Simulation summary

CsTaNiAs2 in I-4m2; r2SCAN+rVV10; total magnetic moment per atom: 0.00 μB/atom
Mo4AgB4Sb in I-42m; r²SCAN; total magnetic moment per atom: 0.00 μB/atom
Rb4Sc3Sb3Se8 in P-3m1; r2SCAN+rVV10; total magnetic moment per atom: 0.00 μB/atom
RbKTa2Te2O12 in Imm2; HSE; total magnetic moment per atom: 0.00 μB/atom
ZrTa7V7WO40 in P1; r2SCANh; total magnetic moment per atom: 0.00 μB/atom
K3TaTe4 in Pmn21; r2SCAN+rVV10; total magnetic moment per atom: 0.00 μB/atom
SmAu4Si2 in Cmmm; r²SCAN (remark: 4f moments left out); total magnetic moment per atom: 0.00 μB/atom
Zr2TiN3 in Immm; r²SCAN; total magnetic moment per atom: 0.00 μB/atom
Ca12Sb3(BO3)4As in P63/mmc; r²SCAN; total magnetic moment per atom: 0.00 μB/atom
V3(PO4)2 (vanadium(II) phosphate) in P4332; HSE; total magnetic moment per atom: 0.00 μB/atom
Ba3Sc10Ru8 in P4/mmm; r²SCAN (remark: the magnetic order is undecided); total magnetic moment per atom: 0.00 μB/atom
Ta2S in P4/nmm; vdW-DF3-opt2; total magnetic moment per atom: 0.00 μB/atom
Sr2SnTe4 in Ama2; r2SCAN+rVV10; total magnetic moment per atom: 0.00 μB/atom
CaPb2Bi2 in R-3m; GGA-PBEsol; total magnetic moment per atom: 0.00 μB/atom
ordered AcTe0.5Se0.5 in P4/mmm; r2SCAN+rVV10; total magnetic moment per atom: 0.34 μB/atom
Hg4Te2SeS in I-42m; r2SCAN+rVV10; total magnetic moment per atom: 0.00 μB/atom
ordered Fe3Sn0.5Ge0.5 in P-6m2; r²SCAN; total magnetic moment per atom: 1.97 μB/atom
Ca2Co14B in P42/mnm; r²SCAN; total magnetic moment per atom: 1.38 μB/atom
Ta11Se2S3 in C2/m; r2SCAN+rVV10; total magnetic moment per atom: 0.00 μB/atom
Co21PdAl17Te2 in P3m1; r²SCAN (remark: the magnetic order is undecided); total magnetic moment per atom: 0.27 μB/atom
ScNiAl in Pnma; r²SCAN; total magnetic moment per atom: 0.00 μB/atom
IrPt in C2/m; r²SCAN; total magnetic moment per atom: 0.00 μB/atom
Pt7Te in Fm-3m; r2SCAN+rVV10; total magnetic moment per atom: 0.00 μB/atom
CaO (quicklime); HSE; total magnetic moment per atom: 0.00 μB/atom